Computed values

Q: What does HSE06 ΔSCF on r2SCAN+rVV10 geometries give for a surface Hf atom (bonded to 6 O, and to O of the adsorbate; 3.0 Å below the adsorbate-free surface's top heavy atom) beside intact adsorbed H2O2 on amorphous HfO2 surface at a coverage of 6.7 OH per nm² (adsorbed at a surface density of 0.84 × 10¹⁴ per cm²) (remark: its lab check passed, but had no case like this; one small patch, and a learned potential made the glass; less sure for a transition metal in a compound)?
A: The ΔEB(Hf 4f7/2) relative to the substrate line is 0.40 eV.

Q: What does ωB97M-V//ωB97X-D3(BJ) give for the process TaCl2(NH2)(g) + e⁻ → TaCl(NH2)(g) + Cl⁺(g) + 2e⁻ (remark: not checked against measurements; a ground state's spin is unsure; spin-contaminated)?
A: The 0 K thermochemical threshold energy is 17.88 eV.

Task: estimate the ωB97X-D3(BJ) result for gaseous YCl3(OH2)⁻ (doublet, anion of: aquatrichloroyttrium).
Answer: center-to-ligand d_min(Y–Cl) 2.511 angstrom, longest centre–ligand distance r_max(Y–Cl) 2.570 angstrom, d(Y–O) 2.512 angstrom, smallest Cl–Y–Cl bond angle 105 degrees, widest angle at yttrium between two Y–Cl bonds 122 degrees and smallest Cl–Y–O valence angle 74 degrees

Task: estimate the PBEsol on HSE06 geometries result for the model's 10 Y atoms bonded to seven O in the amorphous Y2O3 in a stack of amorphous Y2O3 on amorphous SiO2 (remark: atoms' shifts narrowly missed their lab check; one small model of the interface).
Answer: mean initial-state Y 3d BE shift vs. the mean line inside the a-Y2O3 0.26 eV, minimum Y 3d binding-energy shift in the initial-state approximation, referenced to the mean line inside the amorphous Y2O3 layer -0.47 eV and maximum initial-state Y 3d XPS chemical shift, measured from the mean peak position inside the amorphous Y2O3 0.98 eV

Task: estimate the HSE result for a Ge_Si-C_O pair in low quartz (silicon dioxide) (charge 0, spin 1, about C1 symmetry, nucleus: C with 1 Si at 1.79 Å and 1 Ge at 1.85 Å, part of the defect and with the most spin).
Answer: ¹³C Fermi contact term a 135 MHz, axial component b of the carbon-13 hyperfine tensor (A∥ = a + 2b) -37.1 MHz, net spin within the atom's Voronoi cell 1.725 electrons, spin-up minus spin-down s occupation in the atom's PAW sphere 0.067 electrons and p-projected spin magnetization within the atom's PAW sphere 0.816 electrons

Q: What does r2SCAN+rVV10 give for the reaction Si-N + HF → Si-F + H-N of one molecule with one Si-N bond in hydrogenated amorphous silicon nitride (a-SiN:H, 20 at.% H, Si44N62H26 supercell) (for one representative 1.76 Å Si–N bond, attacked Si coordinated by 4 N, leaving N by 3 Si, at 120° and 122° to the breaking bond) (remark: the glass is a bond-switching model; the highest of 2 saddles; rough, as the saddle's unstable mode wasn't resolved; the attacked bond doesn't fully break; a higher saddle may lie on the way)?
A: The zero-point energy correction to the transition-state energy relative to the free gas and the empty glass is 0.09 eV.

Q: What does r2SCAN+rVV10 give for the band of the antisymmetric N-H stretch of weakly hydrogen-bonded NH2 bonded to Al and Hf (one mode per cell) at the reacting site after the step N-H* + Hf(NMe2)4 → N-Hf(NMe2)3* + HNMe2 on NH2/H-terminated AlN(10-10) (one NH2 on each surface Al, one H on each surface N) (0.9 nm² per periodic cell) (remark: noisy force constants; the product may have lower forms)?
A: The ω_harm is 3448 cm-1 and the harmonic frequency with H replaced by D is 2531 cm-1.

Q: What does r2SCAN+rVV10 give for single Co adatom on a free-standing pristine 1T-SnS2 monolayer (remark: this method missed its lab check)?
A: The binding energy at the most stable site, relative to the free atom (positive = bound) is 3.97 eV, the ΔETS for atom permeation, referenced to the gas-phase atom is -1.79 eV, the adsorption energy at the most stable site relative to bulk Co, negative if more stable than the bulk is 0.92 eV and the E_f of the penetration transition state (μ_Co = bulk Co) is 3.10 eV.

Q: What does PBEsol on HSE06 geometries give for a V_N-O_N pair in sinoite (disilicon dinitride oxide) (charge -1, spin 1/2, about C1 symmetry, nucleus: Si with 1 O at 1.70 Å, 1 N at 1.88 Å and 2 Si at 2.25 to 2.36 Å, with the most spin) (remark: the isotropic part lacks core polarization)?
A: The ²⁹Si a_iso is -427 MHz and the silicon-29 dipolar hyperfine coupling constant (A∥ − A_iso)/2 is -22.4 MHz.

Task: estimate the optB88-vdW//rev-vdW-DF2 result for the elementary step CH3CH2OH* → CH3CH2O* + H* on F-covered Mo(110) with 10.7 preadsorbed F atoms per nm² (slab cell with a surface area of 1.12 nm²) (remark: the same calculation in rev-vdW-DF2 missed its lab check on clean surfaces' barriers; the layer has a lower arrangement that the search missed; the barrier may be too high, as the path starts above the reactants' lowest state; any barrier to entering the layer is left out).
Answer: transition-state energy relative to the gas-phase reactant -0.48 eV

Q: What does r²SCAN give for tantalum metal (Ta) in Im-3m, cubic (under (110)[1-11] shear, all other stress components relaxed) (remark: the structure may change to another form before the highest stress)?
A: The minimum phonon frequency over q-points commensurate with a small supercell at a shear strain of 21% (excluding acoustic modes at Γ, imaginary given as negative) is 0.71 THz.

Task: estimate the rev-vdW-DF2//r2SCAN+rVV10 result for the reaction TiCl4 → TiCl3* + Cl* at a full inhibitor layer of butanethiol (bound by BuSH → C4H9S* + ½ H2; 5.7 per nm²), less one molecule per cell, on Ru(0001) (clean surface) (in-plane cell area 1.57 nm²) (remark: not checked against measurements; the inhibitors move aside, over an unknown barrier; the top may be a constrained point on the way into the layer).
Answer: transition-state energy relative to the separated reactants 0.14 eV and change in transition-state energy on inhibition, inhibited minus uninhibited, most favourable site on each surface 2.91 eV

Task: estimate the r2SCAN on r2SCAN+rVV10 geometries result for a Cl atom (in Cl4Mo; bonded to Mo, and to Al of the surface) of reacted MoCl5 (split into Cl4Mo (on Al and Ru) and Cl (on Al and Ru)) on bare (110) face of RuAl (adsorbed at a surface density of 1.00 × 10¹⁴ per cm²) (remark: other products may be lower).
Answer: Bader atomic charge q(Cl) in the electronic ground state -0.67 e, Q_Bader of Cl (final state, incl. core-hole charge) -0.08 e and core-hole-induced increase in the adsorbate's Bader electron count (overestimates CT) 0.59

Q: What does rev-vdW-DF2 give for solid Ca(tmeda)(C2H12B2N)2 (C2H12B2N has SMILES [BH3-][N+]([BH3-])(C)C) (molecular crystal, space group P21/c, 4 formula units per primitive cell) (remark: this method missed its lab check on differences between like compounds; this functional's sublimation energies depend on the pseudopotentials)?
A: The energy of sublimation in the static-lattice approximation is 132.0 kJ mol⁻¹, the Δ_subH at 298 K (approximated by static Δ_subE − 2RT) is 127.0 kJ mol⁻¹, the ΔE (crystal → unrelaxed gas-phase molecules) is 137.0 kJ mol⁻¹ and the ΔE_relax (isolated molecule, crystal geometry → optimized geometry) is -5.0 kJ mol⁻¹.

Q: What does B2GP-PLYP-D3(BJ)//ωB97X-D3(BJ) give for gaseous Ni(OAc) (name: (acetato)nickel) (remark: not checked against measurements; the double hybrid and the other functionals disagree; an electronic state is unsure)?
A: The EA_v is -0.13 eV.

Task: estimate the a collision-limit estimate on CCSD(T)//PBE0-D3(BJ) with Lindemann falloff result for the gas-phase reaction BH2OCH(CH2N(CH3)2)(CH3) → BH2OCH(CH2NCH3)(CH3) + CH3 (remark: not checked against measurements).
Answer: common logarithm of an upper bound to k in s⁻¹ at 300 °C, N2 bath gas at 100 Pa -8.5

Task: estimate the B2GP-PLYP-D3(BJ)//ωB97X-D3(BJ) result for e + CH2FO → O + CH2F+ + 2e (dissociative ionization, gas phase) (parent molecule: fluoromethoxy radical) (remark: not checked against measurements).
Answer: 0 K thermochemical threshold energy 13.24 eV

Task: estimate the r2SCAN-D4//ωB97X-D3(BJ) result for the Ni(OH)⁺ + OH⁻ channel in the electron-impact ion-pair dissociation of gas-phase Ni(OH)2 (remark: not checked against measurements).
Answer: 0 K thermochemical threshold energy 10.92 eV

Task: estimate the LAK on r2SCAN geometries result for a Zn atom (bonded to 3 O and 1 H; to 4 O without the defect; 1.82 Å from the defect) at an O vacancy holding one H (charge -1; as H on metal; the missing O was bonded to 2 In, 1 Ga and 1 Zn; nearest metals Zn at 1.8 Å, Ga at 1.9 Å, In at 2.0 Å, In at 2.6 Å and In at 3.8 Å) in amorphous InGaZnO4 of low density (5.24 g/cm³) (remark: such values missed their lab check; a learned potential made the glass; it may ionize in a larger cell; metals trap two of the electrons, and in HSE06 such forms are almost never as stable as charge +1).
Answer: ⁶⁷Zn NQCC (C_Q) 28.9 MHz

Task: estimate the rev-vdW-DF2//r2SCAN+rVV10 result for the reaction SiH2Cl2(g) → SiH2Cl* + Cl* (dissociative adsorption) at the two atoms of one dimer (bare Si and bare Si) on H-terminated Si(001)-(2×1) apart from the reaction site, with one C atom in the nearest equivalent top-layer site not bonded to the reaction site (in-plane supercell area 2.36 nm²) (remark: not checked against measurements).
Answer: pre-reaction adsorption energy, negative when bound -0.44 eV and ΔE_rxn from the separated reactants to the product -2.24 eV

Task: estimate the r2SCAN+rVV10 result for polar Pca2₁ ZrO2 containing Sr on 3.12% of cation sites together with compensating O-site vacancies on 1.56% of O sites ((001) film, 0% biaxial strain, Zr31SrO63 SQS cell, single domain, axis 1 = long axis, axis 3 ∥ P (fluorite reference)) (remark: not checked against measurements).
Answer: effective d33 of a film clamped by its substrate, along the film normal -4.47 pm/V

Task: estimate the transition-state theory on optB88-vdW//r2SCAN+rVV10 result for SiH4 adsorbed on Si(110), with one H on each top Si atom (1.25 nm² cell, gas at 10 Pa) (remark: not checked against measurements).
Answer: log10 of the equilibrium fractional coverage of the molecular (non-dissociated) precursor state at 250 °C, ignoring its reactions -7.9

Task: estimate the r2SCAN+rVV10 result for polar Pca2₁ ZrO2 containing Y on 6.25% of cation sites together with compensating O-site vacancies on 1.56% of O sites (zero stress, single Zr30Y2O63 SQS cell, homogeneous polarization switching with polar and spacer layers interchanged) (remark: not checked against measurements).
Answer: energy barrier to polarisation reversal, ΔEb 32.9 meV per formula unit, E_reversed − E_initial (dopants fixed in place) 16.2 meV per formula unit and ferroelectric polarization Ps along c, half of the total reversal 2P_s 47.4 μC/cm²

Task: estimate the PBE0-D3(BJ)//ωB97X-D3(BJ) result for gaseous Ta(NtBu)H2 (name: (tert-butylimido)dihydridotantalum) (remark: not checked against measurements; a ground state's spin is unsure).
Answer: EA_ad 0.85 eV and vertical detachment energy of the anion 1.19 eV

Q: What does r2SCAN-D4//ωB97X-D3(BJ) give for the dissociation of an isolated TiOCl molecule into TiCl and O⁻ upon capture of a free electron (remark: not checked against measurements)?
A: The 0 K thermochemical threshold energy is 5.57 eV.

Q: What does B2GP-PLYP-D3(BJ)//ωB97X-D3(BJ) give for the gas-phase electron-impact dissociative ionization Ru(C6H6)(C4H6) + e⁻ → C6H6⁺ + Ru(C4H6) + 2e⁻ (ligand: butadiene) (remark: not checked against measurements)?
A: The 0 K thermochemical threshold energy is 12.59 eV.

Q: What does RPBE on rescaled rev-vdW-DF2 geometries give for Al in place of one Si atom 1.5 Å below the Si-terminated IrSi(011) surface (axes b < a < c) (remark: the same calculation in rev-vdW-DF2 missed its lab check on pure metals)?
A: The energy to replace one silicon atom with aluminum using the elemental solids as reservoirs is 0.32 eV and the energy of the impurity at this site relative to the same kind of site 4.5 Å deep (negative means more stable here) is 0.04 eV.

Q: What does ωB97M-V//r2SCAN+rVV10 give for the reaction O-[C4H12NSi]* + AlMe3 → O-AlMe2* + [C4H12NSi]Me (AlMe3 = trimethylaluminium) at a full inhibitor layer of bis(dimethylamino)dimethylsilane (bound by SiMe2(NMe2)2 + H* → SiC4H12N* + C2H7N; 1.8 per nm²) on a-Al2O3 with a surface OH coverage of 7.2 per nm² (in-plane cell area 1.11 nm²) (remark: not checked against measurements; one patch of a glass that a learned potential made; the slab has a lower form)?
A: The E(adsorbed products) − E(separated reactants) is -0.69 eV and the ΔE_rxn (separated reactants → separated products) is 0.00 eV.

Task: estimate the LAK on r2SCAN geometries result for an H atom (neighbours Ga at 1.72 Å (which has 3 O), In at 2.09 Å (4 O), In at 2.18 Å (5 O); nearest O at 2.45 and 2.48 Å; H at 2.08 Å) at an O vacancy holding two H (charge 0; as two H on metals; the missing O was bonded to 2 In and 2 Ga; nearest metals Ga at 1.7 Å, Ga at 2.2 Å, In at 2.4 Å, In at 2.4 Å and Zn at 3.6 Å) in amorphous In-Ga-Zn oxide (In:Ga:Zn = 4:2:3) (remark: such values missed their lab check, which had only other elements; a learned potential made the glass).
Answer: ²H quadrupole coupling constant C_Q 0.054 MHz and ηQ 0.46

Q: What does ωB97M-V/SMD//B3LYP-D4 with 12 explicit outer waters give for the acid ionization [Ni(C3H2O4)(H2O)4](aq) ⇌ H⁺(aq) + [Ni(C3H2O4)(OH)(H2O)3]⁻(aq) (ligand, in any protonation state: malonate) (remark: this method missed its lab check; the method's mean absolute error on like measurements is 1.6 log units)?
A: The −log Ka at 25 °C is 9.3 and the standard Gibbs free energy change for the reaction at 25 °C is 53.1 kJ mol⁻¹.

Task: estimate the LC-ωPBE-D3(BJ)/SMD//B3LYP-D4 result for the aqueous-phase hydrolysis of the Ge-Si linkage by H3O⁺ in the Ge(SiH3)(OH)2-SiH3 cluster representing SiGe (3 more waters included explicitly, 1 mol dm⁻³ etchant, proceeds directly with no adduct) (remark: this method missed its lab check; probably too high, as the hydronium must stay beside the bond).
Answer: ΔGRC relative to isolated reactants (T = 25 °C) 22.4 kJ mol⁻¹, Gibbs free energy of the transition state (Ge–O formation, Ge–Si cleavage, 3 H transfers) relative to the separated reactants at 25 °C 205.5 kJ mol⁻¹ and ΔG of the product complex vs. separated reactants (25 °C) 7.9 kJ mol⁻¹

Task: estimate the PBE0-D3(BJ) result for the gas-phase reaction NbCl4(hmds) → NbCl4 + hmds (hmds: bis(trimethylsilyl)amido) (remark: not checked against measurements).
Answer: BDE at 298 K 300.3 kJ mol⁻¹ and entropy change of the reaction at 298 K and 1 bar 244 J/(mol K)